[LDA] Co4CuAl5 (P4/mmm): electronic density of states near the Fermi level (within about 0.4 eV) = 0.418 states/eV per atom
[TM] Ga4Al4N5As3 (Cm, no. 8), neutral v_Al defect (next to 4 N), supercell of 32 atoms (remark: doubtful: a label or description may not fit the structure that was computed): electronic density of states near the Fermi level (within about 0.4 eV) = 0.115 states/eV per atom
[PBEsol] Ta3Nb4C3N4 (P3m1), S substituting for N (site 3 of 4), 8.33% S: electronic density of states near the Fermi level (within about 0.4 eV) = 0.420 states/eV per atom
[PBEsol] Al6N3P2As (Pm, no. 6): electronic density of states near the Fermi level (within about 0.4 eV) = 0.056 states/eV per atom
[TM] ScZrRh2 (P4/mmm, no. 123): electronic density of states near the Fermi level (within about 0.4 eV) = 0.757 states/eV per atom
[WC] Y5Hf3N8 (R-3m, no. 166), neutral Hf_i defect, supercell of 32 atoms: electronic density of states near the Fermi level (within about 0.4 eV) = 0.231 states/eV per atom
[MS1] BaPtIrGe2 (I-4m2, no. 119), neutral v_Ba defect, supercell of 25 atoms: electronic density of states near the Fermi level (within about 0.4 eV) = 0.302 states/eV per atom
[r2SCAN] SrScPd2Al (I-4m2, no. 119), Ga_Al defect, 1 out of 5: electronic density of states near the Fermi level (within about 0.4 eV) = 0.677 states/eV per atom
[HSEsol] CaLa27Zr4 (Pm-3m, no. 221): electronic density of states near the Fermi level (within about 0.4 eV) = 1.227 states/eV per atom
[PBEsol] Sr4RuFeO8 (Cmmm), neutral O vacancy (next to 1 Fe), 28-atom cell: electronic density of states near the Fermi level (within about 0.4 eV) = 0.423 states/eV per atom, spin polarisation of the electronic states near the Fermi level = -27.97 %, net spin magnetization integrated over the cell = 10.15 μ_B, max. atomic spin moment m_s = 3.121 μ_B
[MS0] LaYSc6 (P-6m2), neutral Y interstitial, 24-atom cell: electronic density of states near the Fermi level (within about 0.4 eV) = 1.340 states/eV per atom
[TM] LaPdSn (P31m, no. 157), neutral v_Pd defect (next to 3 La and 6 Sn), supercell of 27 atoms: electronic density of states near the Fermi level (within about 0.4 eV) = 0.496 states/eV per atom